Simulation summary

Task: estimate the r2SCAN result for Fe3Al in Fm-3m.
Answer: D_calc 6.67 g/cm^3, cohesive energy per atom 4.54 eV per atom and electronic density of states at the Fermi level N(EF) 1.13 per eV per atom
In experiments on Fe3Al (Fm-3m), the density is 6720 kg/m³ (DO3, nominal Fe3Al, alloy listed with about 2.5 wt% Cr and 1 wt% Nb).

Task: estimate the PBE result for Co3NRh in Pm-3m, No. 221.
Answer: D_calc 8.99 g/cm^3, decomposition energy (negative if stable) 86 meV/atom, cohesive energy per atom 5.13 eV per atom and electronic density of states at the Fermi level N(EF) 1.30 per eV per atom

Q: What does PBE give for Ce2Ni2Sn in Immm, No. 71?
A: The D_calc is 8.22 g/cm^3, the decomposition energy (negative if stable) is 66 meV/atom, the cohesive energy per atom is 4.78 eV per atom and the electronic density of states at the Fermi level N(EF) is 2.01 per eV per atom.

Q: What does r2SCAN give for Al2H8Mg in Immm, No. 71?
A: The D_calc is 1.39 g/cm^3, the decomposition energy (negative if stable) is 26 meV/atom and the cohesive energy per atom is 2.60 eV per atom.
As measured, Al2H8Mg (P-3m1) has a density of 1.1 g/cm³.

Q: What does r2SCAN give for Al3Ni2PdSc3 in P-62m, No. 189?
A: The D_calc is 4.94 g/cm^3, the decomposition energy (negative if stable) is 32 meV/atom, the cohesive energy per atom is 4.72 eV per atom and the electronic density of states at the Fermi level N(EF) is 0.73 per eV per atom.

Task: estimate the r2SCAN+rVV10 result for AsTe2 in C2/m.
Answer: D_calc 6.20 g/cm^3, decomposition energy (negative if stable) 58 meV/atom, cohesive energy per atom 2.64 eV per atom and electronic density of states at the Fermi level N(EF) 0.37 per eV per atom

Q: What does r2SCAN+U give for Gd2O7Ti2 pyrochlore?
A: The D_calc is 6.56 g/cm^3 and the decomposition energy (negative if stable) is -16 meV/atom.
Experiment gives it a density of 6660 kg/m³.

Task: estimate the r2SCAN result for NaOs2P2 in I4/mmm.
Answer: D_calc 9.89 g/cm^3, cohesive energy per atom 5.23 eV per atom and electronic density of states at the Fermi level N(EF) 0.50 per eV per atom

Q: What does r2SCAN give for LiO5V4 in C2/m, No. 12?
A: The D_calc is 5.18 g/cm^3, the decomposition energy (negative if stable) is -5 meV/atom, the cohesive energy per atom is 5.83 eV per atom and the electronic density of states at the Fermi level N(EF) is 0.22 per eV per atom.

Q: What does r2SCAN+rVV10 give for Be3P2 in P42/nmc, No. 137?
A: The D_calc is 2.25 g/cm^3, the decomposition energy (negative if stable) is -89 meV/atom and the cohesive energy per atom is 4.08 eV per atom.
In experiments on Be3P2 (bixbyite, Ia-3), the density is 2.26 g/cm³.

Q: What does PBE give for BaTiTeO6 in P312?
A: The D_calc is 4.85 g/cm^3, the decomposition energy (negative if stable) is -40 meV/atom and the cohesive energy per atom is 5.38 eV per atom.

Task: estimate the r2SCAN+rVV10 result for AsMnNi in Pnma, No. 62.
Answer: D_calc 7.63 g/cm^3, decomposition energy (negative if stable) 7 meV/atom, cohesive energy per atom 4.22 eV per atom and electronic density of states at the Fermi level N(EF) 0.25 per eV per atom

Task: estimate the r2SCAN result for AsFeMn2 in Cmcm, No. 63.
Answer: D_calc 7.04 g/cm^3, cohesive energy per atom 3.74 eV per atom and electronic density of states at the Fermi level N(EF) 0.215 per eV per atom

Task: estimate the r2SCAN result for Ag3IrO4 in P-1, No. 2.
Answer: D_calc 8.78 g/cm^3, cohesive energy per atom 3.81 eV per atom and electronic density of states at the Fermi level N(EF) 0.106 per eV per atom

Q: What does PBE give for cubic Na3SbSe4 in I-43m?
A: The D_calc is 3.89 g/cm^3, the decomposition energy (negative if stable) is 15 meV/atom and the cohesive energy per atom is 2.78 eV per atom.

Task: estimate the r2SCAN+rVV10 result for FeNiP2S6 in C2, No. 5.
Answer: D_calc 3.23 g/cm^3, decomposition energy (negative if stable) 8 meV/atom and cohesive energy per atom 3.96 eV per atom